| compound | space group | case | method | remark | result | measured |
|---|---|---|---|---|---|---|
| rock-salt SnSe | Fm-3m | Co substituting for Sn, 3.7% Co | HSE | - | highest spin magnetic moment among all atomic sites 2.572 μB | - |
| LaCrS3 | #62 | - | HSEsol | - | highest spin magnetic moment among all atomic sites 2.976 μB | - |
| HgMnF6 | #148 | - | DFT-LDA | - | highest spin magnetic moment among all atomic sites 2.819 μB | - |
| Sr3Zr2RuO9 | #123 | - | r2SCAN+D3(BJ)-ATM | doubtful | highest spin magnetic moment among all atomic sites 1.267 μB | - |
| rutile vanadium(IV) oxide | #136 | - | HSE | - | highest spin magnetic moment among all atomic sites 0.893 μB | - |
| U2O4BrCl | - | isolated sheet | HSE | - | highest spin magnetic moment among all atomic sites 1.055 μB | - |
| Mg2VO4 | #227 | - | M06-SX | - | highest spin magnetic moment among all atomic sites 0.989 μB | - |
| Zr3GeO8 | #121 | Re-for-Zr substitution (4-fold site), 16.7% Re substitution | HSE | doubtful: differences from other cells or methods may come from unequal k-meshes, smearings or other settings | highest spin magnetic moment among all atomic sites 1.720 μB | - |
| FeTa2O6 (ferrous tantalate) | #12 | (010) face, t_film = 3.8 Å | HSE | - | highest spin magnetic moment among all atomic sites 3.484 μB | - |
| (110) RuNbO4 surface | #109 | t_film = 9.6 Å | HSE | - | highest spin magnetic moment among all atomic sites 0.693 μB | - |
| K2VCl3F | Immm | - | r²SCAN | not the ground state | highest spin magnetic moment among all atomic sites 2.375 μB | - |
| MoGe11N16 | #10 | - | PBEsol+SOC | doubtful: the moment doesn't fit the electron count, so bands are partly filled on this k-mesh | highest spin magnetic moment among all atomic sites 1.385 μB; maximum absolute m_orb over all atomic sites 0.057 μB | - |
| K2AuMnBr6 | P-1 | - | DFT-LDA | - | highest spin magnetic moment among all atomic sites 3.585 μB | - |
| Ag2Cr3TaS8 | #166 | - | HSE | - | highest spin magnetic moment among all atomic sites 2.944 μB | - |
| orthorhombic AgCNS | Pnnm | Se substituting for Ag, 1 in 8 | HSE | doubtful: the result may have an error that comes from the set-up or the analysis | highest spin magnetic moment among all atomic sites 0.201 μB | - |
| H2MnSeO5 | #15 | - | PBEsol+U | not the ground state | highest spin magnetic moment among all atomic sites 4.187 μB | - |
| Fe2TlSnO6 | #146 | Co-for-Fe substitution (site 2 of 2), site fraction 1/8 | r²SCAN | - | highest spin magnetic moment among all atomic sites 3.890 μB | - |
| (11-20) Eu2O2S surface | #164 | t_film = 5.8 Å | GGA-PBEsol | doubtful: differences from other cells or methods may come from unequal k-meshes, smearings or other settings | highest spin magnetic moment among all atomic sites 6.153 μB | - |
| Ba3SiO5 | I4/mcm | Ru substituting for Si, 1 in 4 | PBE0 | doubtful: differences from other cells or methods may come from unequal k-meshes, smearings or other settings | highest spin magnetic moment among all atomic sites 1.045 μB | - |
| GdVO4 | I41/a | - | HSE12s | - | highest spin magnetic moment among all atomic sites 6.968 μB | - |
| Cs2MoF6 | #164 | - | r²SCAN | - | highest spin magnetic moment among all atomic sites 1.270 μB | - |
| HgRhF6 | #148 | - | r2SCAN+D3(BJ)-ATM | - | highest spin magnetic moment among all atomic sites 0.642 μB | - |
| NiSO4 (nickelous sulfate) | #63 | - | r²SCAN | not the ground state | highest spin magnetic moment among all atomic sites 1.731 μB | ordered moment 2.1 μB (CrVO4 type, for Ni, neutron diffraction) |
| (010) Ag2MnCr2S6 surface | #12 | t_film = 10.2 Å | DFT-LDA | - | highest spin magnetic moment among all atomic sites 3.165 μB | - |